Al3As2P (I-4m2, No. 119) by PET-OMAD-S (machine-learned potential) => volume 22.0 Å³/atom
CsCl-type AuMg by GGA-PBEsol => D(E) averaged from about 0.4 eV below to about 0.4 eV above EF 0.282 states/eV per atom